Calculated properties

Crystal & Space group & System & Method & Remark & Sb 3d binding energy minus that of antimony substituting for silicon in charge state +1 [eV] & Initial-state component of the Sb 3d XPS chemical shift, referenced to antimony substituting for silicon in the +1 charge state [eV] & Final-state screening term in ΔE_B(Sb 3d) relative to Sb_Si(q = +1) [eV] \\
\hline
diamond cubic Si & Fd-3m & Sb on Si's site next to interstitial O, charge +1, atom: Sb with 4 Si at 2.54 to 2.56 Å and 1 O at 3.26 Å, part of the defect & r2SCAN ΔSCF & such values missed their lab check, which had only other elements; one k-point can split like atoms by about 0.3 eV & -0.11 & -0.11 & 0.00 \\